Computed values

| formula | symmetry | case | functional | mean Li half-cell voltage on discharge to 1.5 V [V] | Li storage capacity down to 1.5 V [mAh/g] | relative volume change upon reaction with lithium down to 1.5 V [%] |
|---|---|---|---|---|---|---|
| tetragonal Sn<sub>2</sub>MnO<sub>6</sub> | P4<sub>2</sub>/mnm | metal: Li, role: cathode | r2SCAN+U | 2.38 | 230 | 30 |